DFT results

At the DFT (PBEsol) level, the band of the Ge-Cl stretch of Cl bonded to Ge (one mode per cell) at the reacting site before the step Cl* + H* → HCl(g) (at neighbouring atoms of two dimers in one row (Ge-Cl and Ge-H)) on otherwise clean Si(001)-(2×1) surface (cell area 2.4 nm²) shows a harmonic wavenumber of 364 cm-1.